DFT results

* bare Ti(0001) surface, surface Ti atom (bonded to 9 Ti, and to Cl of the adsorbate; 0.1 Å below the adsorbate-free surface's top heavy atom; one of 4 alike) beside reacted HfCl4 (split into Cl2Hf (on Ti) and 2 × Cl (on Ti)), coverage 0.84 per nm²: r2SCAN+rVV10 (remark: other products may be lower) length of the shortest titanium–titanium bond 2.76 angstrom, longest Ti–Ti bond length 3.09 angstrom, surface–adsorbate Ti–Cl bond length 2.48 angstrom